First-principles data

crystal & symmetry & system & functional & remark & magnetization M [μB per atom] \\
\hline
CrNi2Al & Pm-3m & - & DFT-PBEsol & not the ground state & 0.7 \\
CuCo3Ni2 & Amm2 & - & DFT-HSE06 & - & 1.2 \\
Sn3VSe3Te5 & P3m1 & - & rev-vdW-DF2 & - & 0.1 \\
Nb2Co7 & C2/m & under biaxial strain of -0.8% in the (100) plane & DFT-r2SCAN & - & 1.0 \\
MnAu3 & Pm-3m & - & LDA+SOC & not the ground state & 1.1 \\
C16H28CuN2O2 & C2/c & under biaxial strain of -0.75% in the (100) plane & r2SCAN+D3(BJ) & - & 0.0 \\
NiTiSb2O8 & Cmmm & - & DFT-HSE06 & - & 0.2 \\
GdCoPb5 & P4/mmm & under biaxial strain of +2% in the (001) plane & DFT-r2SCAN & - & 1.2 \\
Ce2Ir3PdSi4 & P-4m2 & - & DFT-HSE06 & - & 0.2 \\
Fe2NiZnN & P4/mmm & - & DFT-PBEsol & - & 0.7 \\
V3SSe5 & Cm & - & rev-vdW-DF2 & - & 0.3 \\
C12H36Br2P4Tc & I-42m & at 1 GPa & DFT-PBEsol & - & 0.0 \\